{"formula": "hexagonal Rh3Ti", "sg": "P63/mmc", "xc": "DFT (r2SCAN)", "formation energy [eV atom⁻¹]": -0.65}
{"formula": "Fe2PdAu", "sg": "P4/mmm", "xc": "DFT (r2SCAN)", "formation energy [eV atom⁻¹]": -0.03}
{"formula": "Sc6RhIn5", "sg": "Cmmm", "xc": "DFT (r2SCAN)", "formation energy [eV atom⁻¹]": -0.57}
{"formula": "monoclinic CuC32N8Cl16", "sg": "C2/m", "xc": "r2SCAN+rVV10", "formation energy [eV atom⁻¹]": 0.00}
{"formula": "tetragonal AuRb2F5", "sg": "P4/mmm", "xc": "DFT (r2SCAN)", "formation energy [eV atom⁻¹]": -2.10}
{"formula": "rhombohedral GaPO4", "sg": "R-3", "measured": "GaPO4 (trigonal, P3121): formation enthalpy -1413 kJ/mol", "xc": "DFT (r2SCAN)", "formation energy [eV atom⁻¹]": -2.27}
{"formula": "Sc6AuSb2", "sg": "P-62m", "xc": "DFT (r2SCAN)", "formation energy [eV atom⁻¹]": -0.80}
{"formula": "cubic Np3SrK4O12", "sg": "Im-3m", "xc": "r2SCAN+U", "formation energy [eV atom⁻¹]": -2.84}